Computed values

When O trapped at a vacancy of W in W$_2$C (space group P$\bar{3}$1m) (O next to 3 W and 1 C) is calculated with r2SCAN+rVV10 on rescaled r2SCAN geometries (remark: not checked against measurements), the interstitial O–vacancy binding energy without zero-point correction (positive = attractive) is 1.38 eV and the trapping energy of interstitial oxygen at the vacancy (positive if trapping is favourable, including r2SCAN zero-point energy) is 1.39 eV.

When O trapped at a vacancy of N in Nb$_4$N$_3$ (space group I4/mmm) (the lowest of the inequivalent N sites, O next to 6 Nb) is calculated with RPBE on rescaled r2SCAN geometries (remark: not checked against measurements; the lowest interstitial has a host atom off its site, which may take a high barrier to reach; in the undisturbed crystal it would dissolve less, bind to vacancies more strongly and perhaps move faster), the interstitial O–vacancy binding energy without zero-point correction (positive = attractive) is 1.06 eV and the trapping energy of interstitial oxygen at the vacancy (positive if trapping is favourable, including r2SCAN zero-point energy) is 1.05 eV.

We ran PBEsol on rescaled r2SCAN geometries on O trapped at a vacancy of Nb in NbN (space group P-6m2) (O next to 2 Nb and 4 N) (remark: not checked against measurements) and found that its interstitial O–vacancy binding energy without zero-point correction (positive = attractive) is 1.06 eV and its trapping energy of interstitial oxygen at the vacancy (positive if trapping is favourable, including r2SCAN zero-point energy) is 1.09 eV.